First-principles data

amorphous Si$_{2}$N$_{2}$O with 1.7 × 10¹⁴ NH$_{2}$/cm², 3.4 × 10¹⁴ OH/cm² and 3.4 × 10¹⁴ NH/cm², etch step (*NH)(*O)SiF2 + HF(g) + H2O(g) → (*O)SiF3···*NH2 + H2O(g) (HF adding across the Si-N back bond, with H2O as the proton's relay; once the site has reacted with 1 HF), Si site with initial bond lengths Si–F 1.58 and 1.60 Å, Si–O 1.62 Å, Si–N 1.68 Å, 1.18 nm² cell by r2SCAN+rVV10 (remark: this method missed its lab check on barriers; a lower path may exist; its edge-sharing tetrahedra may be unusually reactive; one patch of a glass that a learned potential made; one site of one small amorphous model; other bonds change too; the surface is metastable, as it has a lower form) → reverse barrier (from the adsorbed products) 1.36 eV
O vacancy near the interface of m-HfO$_{2}$(001) on a-SiO$_{2}$, 1.5 Å into the monoclinic HfO2 from interface 1, total charge 0, reaction: the O vacancy + H2 → 2 H on its cations by HSE06 (remark: one path at one site in one model; the H2 is bound to the site; not checked against measurements) → reverse barrier 1.37 eV
threefold-coordinated Ge with a dangling bond, bonded to two Ge and one Si, near the interface of SiO$_{2}$ on strain-relaxed Si$_{0.25}$Ge$_{0.75}$(001), 0.5 Å into the Si0.25Ge0.75 from interface 2, total charge +1, reaction: Ge-H + H in a bond of the channel → bare Ge + H2 by HSE06 (remark: one path at one site in one model; this method missed its lab check) → reverse barrier 0.77 eV
hydroxylated α-cristobalite SiO$_{2}$(101) with 4.9 single silanols per nm², reaction O-H* + Hf(NEtMe)4 → O-Hf(NEtMe)3* + HNEtMe (first ligand exchange), 1.63 nm² slab cell by r2SCAN+rVV10 (remark: this method missed its lab check on barriers; a barrierless path may exist; a lower path may exist; other bonds change too) → reverse barrier (from the adsorbed products) 1.72 eV, overall barrier (largest rise from any state to a later one, desorption included) 0.29 eV